Computed values

According to r2SCAN meta-GGA, a Sn atom occupying a Ga lattice site (SnGa) (site 1 of 2) in monoclinic ZnGa4GeN6 in Cm (on 1 of 12 sublattice sites) has a calculated maximum gap around the Fermi energy of 1.389 eV and a calculated energy gap between occupied and unoccupied states of 0.000 eV.
When SnO2 (phase not stated) is measured, the band gap is 3.6 eV (macroscopic bulk). At the DD-r2SCANH level, pyrite-type SnO2 in Pa-3 shows a calculated maximum gap around the Fermi energy of 3.386 eV and a calculated energy gap between occupied and unoccupied states of 3.386 eV.